First-principles data

hybrid DFT (HSE06) gives Ca$_{2}$SnS$_{3}$ in P-3m1, #164 a calculated least direct gap of 2.27 eV, a calculated band gap with spin-orbit coupling of 2.23 eV and a calculated least direct gap with spin-orbit coupling of 2.23 eV.
r2SCAN+rVV10 predicts that C10H6CrO5 in P-1 has an electron density of states mass of 13 m_e, an effective density of conduction states at 300 K of 1.2e+21 per cm³, a distance to the next conduction band of 0.09 eV, a hole density of states mass of 27 m_e, an effective density of valence states at 300 K of 3.5e+21 per cm³ and a distance to the next valence band of 0.00 eV.